Simulation summary

gaseous ZrCl2(OH)⁺, singlet, cation of: dichloro(hydroxo)zirconium
functional: ωB97X-D3(BJ)
Hirshfeld charge on Zr: 1.14 e
Hirshfeld partial charge on each chlorine atom: -0.05 e
sum of Hirshfeld atomic charges over the OH ligand: -0.05 e

gaseous CCl2I2, name: dichlorodiiodomethane
functional: CCSD(T)//ωB97X-D3(BJ)
remark: not checked against measurements
adiabatic IE with rearrangement upon ionization: 9.24 eV
EA_vert: 0.99 eV
adiabatic electron affinity (EA_a): 1.79 eV